Calculated properties

We ran PBEsol on HSE06 geometries on the N-N pair (N_O–N_O) in A-La2O3 (q = -1, S = 1/2, at the O site with 6 La neighbors (avg. 2.73 Å) and the O site with 4 La neighbors (avg. 2.39 Å), approximately Cs symmetry) (remark: this charge is never the stable one) and found that its net spin on all the La atoms is 0.05 electrons, its net spin on all the N atoms is 0.86 electrons and its net spin on all the O atoms is 0.09 electrons. When La on Zr's site next to N on O's site in monoclinic ZrO2 (P21/c) (charge +1, spin 1/2, on the O site with 3 Zr at a mean 2.09 Å, about C1 symmetry) is calculated with r2SCAN on HSE06 geometries, the net spin on all the La atoms is 0.00 electrons, the net spin on all the N atoms is 0.76 electrons, the net spin on all the O atoms is 0.24 electrons and the net spin on all the Zr atoms is 0.01 electrons.